DFT results

SrIr₂GeSi (I4mm, tetragonal) by r2SCAN => resistivity times mean free path along worst axis 25.5 ×10⁻¹⁶ Ω m²
KClF (I4/mmm, tetragonal) by r2SCAN => energy above hull 0.0 meV/atom, cohesive energy 3.03 eV/atom, density 2.37 g/cm³